Crystal, Space group, System, Method, Remark, dNN(Cl–Zn) at q = +1 [Å]
ordered ZnSe0.25S0.75, "P-43m, cubic", "chlorine interstitial, ordered alloy", DD-RSH-CAM, the guest may have taken a host atom's site, 2.36